Calculated properties

DFT-r2SCAN run on Cs2Ti2O5 in C2/m finished: mass density = 4.54 g/cc, formation energy with respect to competing phases = -16 meV per atom, cohesive energy Ec = 5.67 eV/atom
r2SCAN+rVV10 run on La2Si3O9 in P-1 finished: mass density = 4.04 g/cc, formation energy with respect to competing phases = 156 meV per atom, cohesive energy Ec = 6.73 eV/atom
DFT-r2SCAN run on ZrTa2C2 in R-3m finished: mass density = 11.75 g/cc, formation energy with respect to competing phases = -9 meV per atom, cohesive energy Ec = 8.16 eV/atom, DOS at the Fermi level = 0.19 per eV per atom
DFT-r2SCAN run on SrGe2 in P-3m1 finished: mass density = 5.08 g/cc, formation energy with respect to competing phases = -46 meV per atom, cohesive energy Ec = 3.76 eV/atom, DOS at the Fermi level = 0.09 per eV per atom